First-principles data

At the DFT-PBEsol level, the neutral point defect Va_Si (site 4 of 6) in Ti2TaNbSi8 (Cm) (calculated in a cell of 24 atoms) shows a density of states within about 0.4 eV of the Fermi level of 0.291 states/eV per atom. According to DFT (LDA), the neutral point defect Ge_i in MgGeNSb (P3m1) (calculated in a cell of 36 atoms) has a density of states within about 0.4 eV of the Fermi level of 0.144 states/eV per atom. According to WC, Ta4Mo2SiCN4 (Imm2) has a density of states within about 0.4 eV of the Fermi level of 0.354 states/eV per atom. At the r2SCAN+D3(BJ) level, a neutral Mo vacancy (site 2 of 2) in Ta2Mo2SSe7 (P3m1) (36-atom cell) shows a density of states within about 0.4 eV of the Fermi level of 0.575 states/eV per atom. At the DFT-PBEsol level, the point defect Sn_Sb in Li2RuSb2 (Cmcm) (25% Sn substitution) shows a density of states within about 0.4 eV of the Fermi level of 0.565 states/eV per atom. According to PBE+D3(BJ), Nb substituting for Ti in HfTiSe2Te2 (P3m1) (1 in 4) (remark: doubtful) has a density of states within about 0.4 eV of the Fermi level of 0.394 states/eV per atom. At the DFT-r2SCAN level, SrZrNi4P4 (C2/m) shows a density of states within about 0.4 eV of the Fermi level of 0.343 states/eV per atom. At the DFT-PBE level, the point defect Cd_Al (next to 6 Al and 6 Mg) in MgAl2 (Cmcm) (on 1 of 24 sublattice sites) shows a density of states within about 0.4 eV of the Fermi level of 0.418 states/eV per atom. At the DFT-r2SCAN level, Pd3P (Pnma) shows a density of states within about 0.4 eV of the Fermi level of 0.349 states/eV per atom. At the DFT-PBE level, O substituting for N in MoN (P63/mmc) (1 in 16) shows a density of states within about 0.4 eV of the Fermi level of 0.479 states/eV per atom. According to LAK, a neutral Ge vacancy in GeSi2C2Sn (P3m1) (24-atom cell) has a density of states within about 0.4 eV of the Fermi level of 0.161 states/eV per atom. At the DFT-PBEsol level, the point defect P_S in shandite Rh3Sn2S2 (R-3m) (on 1 of 8 sublattice sites) (remark: doubtful) shows a density of states within about 0.4 eV of the Fermi level of 0.407 states/eV per atom.